| formula | method | nearest-neighbor Ni distance at the lowest-energy site [Å] | height above the topmost atom of the clean surface at the most stable adsorption site [Å] | Bader charge at the most stable site [e] | absolute Hirshfeld spin moment of the adatom at its most stable site [μ_B] | hcp-hollow energy minus fcc-hollow energy [eV] |
|---|---|---|---|---|---|---|
| individual Rh atom on the (111) surface of Ni | RPBE | 2.38 | 1.85 | -0.12 | 1.27 | 0.000 |